Simulation summary

With GFN1-xTB (tight binding), we obtain for Ga5ScN6 (Pmm2) an isotropic shear modulus μ (Hill approximation) of 43.86 GPa, an E_VRH of 115.3 GPa, a νH of 0.314, a speed of sound (longitudinal, polycrystalline) of 5.482 km/s, an aggregate shear-wave velocity VS of 2.853 km/s and a θD from the mean sound velocity of 412.2 K.

Calculations on Hg2MgS3 (No. 8) (Cm ordered phase) with SevenNet-l3i5 (machine-learned potential) yield an isotropic shear modulus μ (Hill approximation) of 14.80 GPa, an E_VRH of 40.19 GPa, a Γ-point frequency of the computational cell's topmost phonon branch of 307.8 1/cm, a total-energy difference E − E(ordered Cc) of 2.336 meV atom⁻¹, a νH of 0.358 and a speed of sound (longitudinal, polycrystalline) of 3.454 km/s.

With EAM (force field), we obtain for CuPd7 (No. 225) an isotropic shear modulus μ (Hill approximation) of 50.76 GPa, an E_VRH of 139.7 GPa, an elastic stiffness constant C11 of 226.4 GPa, an elastic stiffness constant C12 of 169.5 GPa, an elastic stiffness constant C44 of 74.75 GPa and a νH of 0.376.

With PET-OMat-S (machine-learned potential), we obtain for PdCu3Ca2Ge2P2 (No. 5) an isotropic shear modulus μ (Hill approximation) of 43.53 GPa, an E_VRH of 112.1 GPa, a νH of 0.288, a speed of sound (longitudinal, polycrystalline) of 5.053 km/s, an aggregate shear-wave velocity VS of 2.758 km/s and a θD from the mean sound velocity of 356.5 K.

Calculations on CoMnF6 (No. 148) with PBEsol yield an isotropic shear modulus μ (Hill approximation) of 38.37 GPa, an E_VRH of 87.10 GPa, an elastic stiffness constant C11 of 77.05 GPa, an elastic stiffness constant C12 of -5.81 GPa and an elastic stiffness constant C13 of 34.64 GPa.

With EAM (force field), we obtain for AlW4Ti5 (No. 123) an isotropic shear modulus μ (Hill approximation) of 74.46 GPa, an E_VRH of 196.1 GPa, an elastic stiffness constant C11 of 268.2 GPa, an elastic stiffness constant C12 of 149.6 GPa, an elastic stiffness constant C13 of 146.0 GPa and an elastic stiffness constant C33 of 204.4 GPa.

Calculations on Rh4Co (No. 87) (lattice parameters set to IrRh4 values) with SevenNet-0 (machine-learned potential) yield an isotropic shear modulus μ (Hill approximation) of 57.25 GPa, an E_VRH of 156.7 GPa, an elastic stiffness constant C11 of 257.8 GPa, an elastic stiffness constant C12 of 159.7 GPa, an elastic stiffness constant C13 of 175.9 GPa and an elastic stiffness constant C33 of 245.1 GPa.

With PET-MAD-S 1.6 (machine-learned potential), we obtain for YBi2S4I (No. 12) (remark: doubtful: it relaxed to a cell whose proportions differ from the given one's by over 8%) an isotropic shear modulus μ (Hill approximation) of 18.66 GPa, an E_VRH of 45.83 GPa, a νH of 0.228, a speed of sound (longitudinal, polycrystalline) of 3.048 km/s, an aggregate shear-wave velocity VS of 1.808 km/s and a θD from the mean sound velocity of 197.0 K.